r²SCAN+rVV10 predicts that benzaldehyde adsorbed on clean (0001) facet of Ru (1.01 nm² cell) has a shift in the slab cell's dipole moment caused by adsorption (positive end towards vacuum counted as positive) of 0.50 e Å, a Φ(with adsorbate) − Φ(without adsorbate) of -0.93 eV, a zero-point energy correction to the adsorption energy of -0.06 eV and a harmonic entropy change of adsorption, ΔS_ads(250 °C, 1 bar) of -222 J/(mol K). r²SCAN+rVV10 gives bis(cyclopentadienyl)dimethylhafnium adsorbed on methylated amorphous SiO2 (a model of SiOCH), with 2.8 Si-CH3 and 1.4 OH per nm² (1.45 nm² cell) (remark: one patch of a glass that a learned potential made; the slab may have a lower form) a shift in the slab cell's dipole moment caused by adsorption (positive end towards vacuum counted as positive) of -0.09 e Å, a zero-point energy correction to the adsorption energy of 0.04 eV and a harmonic entropy change of adsorption, ΔS_ads(250 °C, 1 bar) of -193 J/(mol K).